alpha-cristobalite SiO2 (101) surface carrying 4.9 × 10¹⁴ single silanols/cm², band of the C-C stretch of CH bonded to two C (mixed with the bend of CH bonded to two C; skeletal bend at Si bonded to C and three O; the 3rd highest in wavenumber of 4 such; one mode per cell) at the reacting site after the step O-H* + SiPh(OMe)3 → O-SiPh(OMe)2* + MeOH, 1.6 nm² cell | r2SCAN+rVV10 (remark: the product may have lower forms) | average length of the stretching bonds: 1.399 Å | Cartesian IFC between the bonded atoms in the bond direction: 30.8 eV/Å² | contrib. of named motion to band: 46 %
H-terminated Si(111) (apart from the reaction site), band of the Si-H stretch of SiH bonded to two Cl and Si (one mode per cell) at the reacting site after the step SiH2Cl2(g) → SiHCl2* + H* (at two neighbouring top atoms (bare Si and bare Si)), 1.2 nm² cell | PBEsol (remark: the product may have lower forms) | average length of the stretching bonds: 1.496 Å
β-Si3N4(0001) with 6.0 NH2 and 6.0 NH per nm², band of the C-C stretch of CH3 bonded to C (mixed with the rock of CH3 bonded to C; one mode per cell) at the reacting site after the step N-H* + Hf(NEtMe)4 → N-Hf(NEtMe)3* + HNEtMe, 1.5 nm² cell | r2SCAN+rVV10 (remark: the product may have lower forms) | average length of the stretching bonds: 1.530 Å | Cartesian IFC between the bonded atoms in the bond direction: 16.8 eV/Å² | contrib. of named motion to band: 27 %